{"compound": "SrCaZnP2", "space_group": "Cmc21", "method": "DFT-PBEsol", "formation energy [eV/atom]": -1.01}
{"compound": "Ba3TaS6", "space_group": "C2/m, monoclinic", "method": "DFT-r2SCAN", "formation energy [eV/atom]": -1.73}
{"compound": "Sn2Ge3Se5", "space_group": "Immm, orthorhombic", "system": "-1.5% biaxial strain in the (001) plane", "method": "DFT-r2SCAN", "energy relative to the unstrained cell [meV/atom]": 4.437, "mean in-plane stress, positive in tension [GPa]": -1.905}
{"compound": "Sn8TeO7", "space_group": "Cm, monoclinic", "method": "DFT-HSE06", "calculated band gap [eV]": 1.47}
{"compound": "Cd2GeSiN4", "space_group": "I-42m, tetragonal", "system": "+3% biaxial strain in the (001) plane, other dimensions held", "method": "DFT-r2SCAN", "hole mass (harmonic mean over directions) [m_e]": 1.553, "energy relative to the unstrained cell [meV/atom]": 24.68, "mean in-plane stress, positive in tension [GPa]": 10.22}
{"compound": "YCuPbS3", "space_group": "P21/m", "method": "DFT-HSE06", "calculated smallest direct gap [eV]": 2.620}
{"compound": "K2LiTiCl6", "space_group": "P-3m1, trigonal", "method": "DFT-PBEsol", "formation energy [eV/atom]": -1.86}
{"compound": "Fe2NiPb", "space_group": "P4/mmm, tetragonal", "method": "DFT-r2SCAN", "magnetic moment [μB/atom]": 1.44}
{"compound": "FePd4Ni4", "space_group": "I4/mmm, tetragonal", "method": "EAM (force field)", "shear modulus (Hill average) [GPa]": 47.55, "Young's modulus (Hill average) [GPa]": 129.6, "elastic constant C11 [GPa]": 233.6, "elastic constant C12 [GPa]": 93.70, "elastic constant C13 [GPa]": 143.1, "elastic constant C33 [GPa]": 187.4}
{"compound": "CS2", "space_group": "P42/mnm", "method": "HSE06+BSE", "binding energy of the lowest direct exciton [eV]": 2.677, "energy of the lowest bright exciton [eV]": 3.288}
{"compound": "orthorhombic bismuth selenide", "space_group": "Pnma, orthorhombic", "system": "+0.75% shear strain between [010] and [001]", "method": "DFT-PBEsol", "electron effective mass [m_e]": 0.19, "experiment": "unstrained Bi2Se3 (R-3m): electron mass = 0.16 m_e (density-of-states, from transport, extrapolated to band edge)"}
{"compound": "Pt6Zn3Al2Ga", "space_group": "Cmmm, orthorhombic", "method": "DFT-PBEsol", "density of states within about 0.4 eV of the Fermi level [states/eV per atom]": 0.256, "shear modulus (Hill average) [GPa]": 73.74, "Young's modulus (Hill average) [GPa]": 197.1, "Poisson's ratio (Hill average)": 0.337, "longitudinal speed of sound in a polycrystal [km/s]": 4.532, "transverse speed of sound in a polycrystal [km/s]": 2.250}
{"compound": "YPdP", "space_group": "P-6m2, hexagonal", "method": "PET-OMat-S (machine-learned potential)", "remark": "without LO-TO splitting", "highest zone-center phonon [cm-1]": 303}
{"compound": "BiAs2InSe2Te4", "space_group": "Pm, monoclinic", "method": "r2SCAN+rVV10", "mean distance from the In site to its 6 nearest neighbours [Å]": 3.035}
{"compound": "Cs2LaYO4", "space_group": "P2/m, monoclinic", "method": "SevenNet-0+D3(BJ) (machine-learned potential)", "shear modulus (Hill average) [GPa]": 34.44, "Young's modulus (Hill average) [GPa]": 89.58, "Poisson's ratio (Hill average)": 0.300, "longitudinal speed of sound in a polycrystal [km/s]": 4.528, "transverse speed of sound in a polycrystal [km/s]": 2.419, "elastic Debye temperature [K]": 298.0}
{"compound": "ReSeTe", "space_group": "P6_3mc, hexagonal", "method": "DFT-r2SCAN", "remark": "doubtful: it includes the strain energy of another functional's geometry", "formation energy [eV/atom]": 0.04}
{"compound": "Sr3HfFe2O9", "space_group": "P4/mmm, tetragonal", "method": "SevenNet-l3i5 (machine-learned potential)", "remark": "without LO-TO splitting", "highest zone-center phonon [cm-1]": 645}
{"compound": "BeZnPb2As4", "space_group": "Fmm2", "method": "PET-MAD-S 1.6 (machine-learned potential)", "volume [Å³/atom]": 25.2}
{"compound": "GeSiO4", "space_group": "I41md", "system": "+3% biaxial strain in the (001) plane", "method": "GW (G0W0@PBE)", "calculated band gap [eV]": 5.31}
{"compound": "La2AuAgSi2", "space_group": "P-6m2", "method": "DFT-r2SCAN", "density [g/cm³]": 7.525, "mean distance to the nearest neighbour [Å]": 2.796, "lattice constant a [Å]": 4.415, "lattice constant c [Å]": 8.351, "mean distance from the Ag site to its 3 nearest neighbours [Å]": 2.549}
{"compound": "GeBiS", "space_group": "C2/m, monoclinic", "method": "r2SCAN+rVV10", "mean distance from the Bi site to its 2 nearest neighbours [Å]": 2.784}
{"compound": "Hg5S3SeTe", "space_group": "R3m", "method": "SevenNet-l3i5 (machine-learned potential)", "formation energy [eV/atom]": 0.01}
{"compound": "Rh5Ag", "space_group": "Cmmm, orthorhombic", "method": "PBEsol+DMFT", "largest lasting moment of a d shell in the paramagnet [μB]": 0.232, "largest instantaneous moment of a d shell [μB]": 1.323, "mass enhancement of the quasiparticles": 1.292}
{"compound": "Hf4Ru3Zn", "space_group": "P4/mmm", "system": "at 4 GPa", "method": "DFT-r2SCAN", "density of states within about 0.2 eV of the Fermi level [states/eV per atom]": 0.218}